Calculated properties

Within r2SCAN meta-GGA, GaCuSc (C2/m) is found to have a formation enthalpy of -0.53 eV per atom.
Within r2SCAN+rVV10, Sn₂AgSe₄ (Fd-3m) is found to have a formation enthalpy of -0.34 eV per atom.
Ti₄SiC₂As (P-6m2) was studied in r2SCAN meta-GGA, where its formation enthalpy equals -0.93 eV per atom.
Sn₆Ag₄Ba (P-6m2) was studied in r2SCAN meta-GGA, where its formation enthalpy equals -0.07 eV per atom.
Within r2SCAN+U+rVV10, MnCsICl₂ (R-3m) is found to have a formation enthalpy of -1.69 eV per atom.
Ru₂W (C2/m) was studied in r2SCAN meta-GGA, where its formation enthalpy equals 0.02 eV per atom.
Ga₃V₂Ti₄C₃ (C2/c) was studied in r2SCAN meta-GGA, where its formation enthalpy equals -0.78 eV per atom.
Within r2SCAN meta-GGA, Sc₈CTe₃S₃ (R-3m) is found to have a formation enthalpy of -1.46 eV per atom.
NbCa₃O₆ (P2₁/c) was studied in r2SCAN meta-GGA, where its formation enthalpy equals -2.97 eV per atom.
Within r2SCAN meta-GGA, Hf5Si4 (P41212) is found to have a formation enthalpy of -0.84 eV per atom.
Within r2SCAN meta-GGA, Ni₂La₂Ca (Cmmm) is found to have a formation enthalpy of -0.21 eV per atom.
Within r2SCAN meta-GGA, Sn₃NbTi₅ (P6₃/mcm) is found to have a formation enthalpy of -0.35 eV per atom.